Simulation summary

r2SCAN+rVV10 run on Rb2CaYbSb2 in P-4m2 finished: electron effective mass = 0.68 electron masses